PtCu5 (Cmmm), at 5 GPa by PBEsol => near-Fermi-level density of states (DOS, window half-width ≈ 0.2 eV) 0.305 states/eV per atom, GH 70.53 GPa, E_Hill 190.6 GPa, Poisson's ratio (Voigt–Reuss–Hill average) 0.351, polycrystalline longitudinal elastic wave velocity vl 5.032 km s⁻¹, polycrystalline transverse sound velocity 2.412 km s⁻¹
tetragonal CaScTl6 (P4/mmm, No. 123) by PET-OMat-S (machine-learned potential) => volume per atom 27 Å^3/atom